DFT results

formula; case; method; remark; result
wurtzite-type GaN with scandium substituted on 33.3% of the cation sites; (0001)-oriented film at -2% biaxial strain, single Ga32Sc16N48 special quasirandom structure, monodomain; r2SCAN; not checked against measurements; "C11 303 GPa; C12 154 GPa; C13 128 GPa; C33 285 GPa; C44 67 GPa"
wurtzite Al0.83Sc0.17N with Y on 12.5% of the cation sites; stress-free, one quasi-random Al34Sc8Y6N48 cell, single domain; r2SCAN; not checked against measurements; "C11 290 GPa; C12 144 GPa; C13 124 GPa; C33 232 GPa; C44 96 GPa"
wurtzite-type AlN with magnesium substituted on 16.7% and germanium on 16.7% of the cation sites; zero stress, one Al32Mg8Ge8N48 special quasirandom structure (SQS), single-domain; r2SCAN; not checked against measurements; "C11 358 GPa; C12 125 GPa; C13 97 GPa; C33 343 GPa; C44 107 GPa"
polar orthorhombic (Pca21) Hf0.5Zr0.5O2 with Ba on 6.25% of the cation sites and Ta on 12.5% of the cation sites; stress-free, one quasi-random Hf13Zr13Ta4Ba2O64 cell, single domain, axis 1 the long one and 3 along the polarization as counted from fluorite; r2SCAN; not checked against measurements; "C11 277 GPa; C22 338 GPa; C33 322 GPa; C23 108 GPa; C13 76 GPa; C12 106 GPa"